compound  symmetry  theory  E_f [eV per atom]
KBiO2  C2/c  r2SCAN  -1.50